Simulation summary

With rev-vdW-DF2, we obtain for CdHg5Te6 (space group P1) a V/N of 32.0 Å^3/atom.